Computed values

r2SCAN+rVV10//rev-vdW-DF2 predicts that AlCl overlayer on Rh(100) (surface cell area 1.16 nm²) (remark: not checked against measurements; a forced packing, past saturation) has an E<sub>ads</sub> per adsorbate at 13.8 nm⁻² (average, negative = bound) of -3.26 eV.